DFT results

Within r2SCAN, the (10-11) surface of La5Si3O13 (P63/m) (ending in half a plane of O over La, O, half a plane of O and LaSiO, from the bulk band edges) is found to have an ionization energy of 2.84 eV.
The (0001) surface of GeSbTe3 (R-3) (ending in 3 Te over Ge, from the bulk band edges) was studied in r²SCAN+rVV10, where its ionization energy equals 4.72 eV.
The (11-20) surface of NaSr3SbO6 (R-3c) (ending in 2 Sr over 2 O, from the bulk band edges) was studied in r2SCAN, where its ionization energy equals 4.11 eV.
the β-Gd₂B₄O₉ (010) surface (terminated by O over Gd, from the bulk band edges) was studied in r2SCAN, where its ionization energy equals 6.23 eV.